At the hybrid DFT (HSE06) level, MgRhCuGa (F-43m) shows a near-Fermi-level density of states (DOS, window half-width ≈ 0.2 eV) of 0.354 states/eV per atom, an average Fermi velocity of 9.131 10⁵ m/s, a VRH shear modulus G of 35.19 GPa, a Young's modulus (Voigt–Reuss–Hill average) of 96.80 GPa, an elastic stiffness constant C11 of 142.2 GPa and an elastic stiffness constant C12 of 122.8 GPa.

At the DFT-PBEsol level, WZnAl2 (I4/mmm) shows a minimum optical phonon frequency ω_min at the Γ point (imaginary modes negative) of 121.5 1/cm.